When rhombohedral Sc$_4$InN$_5$ (No. 166) is calculated with WC, the calculated smallest valence-to-conduction band gap at the same k-point is 1.327 eV. We ran MACE-MPA-0 (machine-learned potential) on CoAgSi2 (Pmc21) (-3% biaxial strain in the (100) plane, other dimensions held) (remark: doubtful: it relaxed to a cell whose proportions differ from the given one's by over 8%) and found that its E$_{strain}$ is 26.15 meV/atom and its average of the two in-plane principal stresses (tension taken as positive) is -11.17 GPa. We ran BLYP on cubic PbTiO3 (Pm-3m) (started as Pmmm) and found that its ΔE (vs. Pm$\bar{3}$m phase) is 0.00 meV/atom. When monoclinic Sc$_2$GeSiO$_7$ (No. 8) (shear strain of +3% between the [010] and [001] directions) is calculated with DFT (PBE), the average distance from each atom to its closest neighbor is 1.765 Å, the minimum first-shell distance around Sc is 2.060 Å and the longest Sc–X distance (X = first-shell neighbor) is 2.254 Å.